RhCu3H (R3m) was studied in r²SCAN, where its density equals 9.55 g/cm³, its energy above competing phases equals 16 meV/atom, its cohesive energy equals 3.89 eV/atom and its states at Fermi level equals 0.28 per eV per atom.
RbHfTi2N4 (P2_1/m) was studied in r²SCAN, where its shear modulus equals 104 GPa and its Young's modulus equals 257 GPa.
Ba7Cu8IrSi16O48 (P1) was studied in HSE, where its formation energy equals -2.48 eV per atom.
Ba5Ru8O24(O2)2 (C2/m) was studied in HSE, where its theoretical least direct gap equals 2.02 eV.
Be3TaN3 (P-6m2) was studied in r²SCAN, where its volume equals 8.0 Å³ per atom.
Hf2Ta5Ge2C6 (R-3m) was studied in r2SCAN+rVV10, where its net magnetic moment equals 0.00 μB per atom.
LiBaAl3N4 (P-1) was studied in HSE, where its net magnetic moment equals 0.00 μB per atom.
Within RPBE, a (010)-oriented surface of Ac5RuS4 (C2/m) is found to have an adsorption energy of N by RPBE of -1.05 eV.
A (001)-oriented surface of Sc3RhS6 (C2/c) (slab: large) was studied in the study of adsorption in HSE06 (starting from r2SCAN+D4's structures), where its adsorption energy of H by HSE06 equals -0.03 eV.
Within HSE, La15Cu16InO16S16 (I4mm) is found to have a theoretical band gap of 1.58 eV.
Within r²SCAN, Pd2PtAs (Pnma) is found to have a volume of 15.8 Å³ per atom.
Na4Li3Ba8AgTe8F8 (P-42m) was studied in r2SCAN+rVV10, where its density equals 5.04 g/cm³, its energy above competing phases equals 29 meV/atom and its cohesive energy equals 4.32 eV/atom.
Within HSE, Cu8HgCd15In7BS32 (P1) is found to have a net magnetic moment of 0.00 μB per atom.
Within r2SCAN+U, NaNi2Al2SbSi2O12 (P-1) is found to have a volume of 11.7 Å³ per atom.
Within r²SCAN, the O self-interstitial (O_{i}) in Rb2Ba4Ti2O9 (I4/m) is found to have a binding energy of one added O atom of 0.06 eV, a volume that one added O atom takes up of 9.6 Å³ and a change of the cell's net moment with one O atom added of 0.00 μB.
A (120)-oriented surface of ordered In1.5Al0.5O3 (Pnma) was studied in r²SCAN, where its surface energy equals 1.32 J/m².
Mn2Ga9 (P2_1/c) was studied in r²SCAN, where its shear modulus equals 27 GPa and its Young's modulus equals 72 GPa.
BaLaPd2 (P21/m) was studied in r²SCAN, where its bulk modulus equals 46 GPa.
CuIr2O6 (P321) was studied in r²SCAN, where its volume equals 10.1 Å³ per atom.
Within HSE06 with spin-orbit coupling where it matters, averaged at 300 K, over all directions, Mg4ZrN4 (P-1) is found to have a mean hole mass in HSE06 of 2.59 mₑ.
Within r²SCAN, La5Pd3 (I4/mcm) is found to have a net magnetic moment of 0.18 μB per atom.
Within GGA-PBEsol, a (101)-oriented surface of Li3Ta8Ir8Al3Sn5 (Pmm2) (remark: may be polar) is found to have a surface energy of 2.12 J/m².
Cs2B6H6 (Fm-3m) was studied in r²SCAN, where its shear modulus equals 5 GPa and its Young's modulus equals 14 GPa.
Ba3SnSeS3 (R3m) was studied in HSE, where its theoretical least direct gap equals 2.01 eV and its theoretical band gap with spin-orbit coupling equals 1.93 eV.
Al2Si7C7N2 (P3m1) was studied in HSE, where its theoretical least direct gap equals 2.47 eV.
The (010) surface of CaNi4Al (Cmmm) (no spin) was studied in GGA-PBEsol, where its surface energy equals 1.81 J/m².
Ca7Zn16GeSb16 (Cm) was studied in HSE, where its theoretical band gap equals 0.52 eV.
Within r2SCANh, PtIn14Ge6S28 (P-1) is found to have a theoretical least direct gap of 1.90 eV, a density of 4.59 g/cm³ and an energy above competing phases of 122 meV/atom.
SnO(SO4) (C2/c) was studied in derived from a search for surface states (r2SCAN), where its share of the crystal's semilocal gap that the face keeps equals 84 %.
A (0001)-oriented surface of ε-NiIn was studied in r²SCAN (remark: on the Ni3In side of (0001), next to Ni), where its energy of H2S's fragments side by side in r2SCAN equals -2.40 eV.
Within r2SCANh, FeSi-type RuSi (P2_13) is found to have a net magnetic moment of 0.00 μB per atom.
Within r²SCAN, Pd4Pt4Ga (I4/mmm) is found to have a density of 15.74 g/cm³, an energy above competing phases of 32 meV/atom, a cohesive energy of 4.87 eV/atom and a states at Fermi level of 1.11 per eV per atom.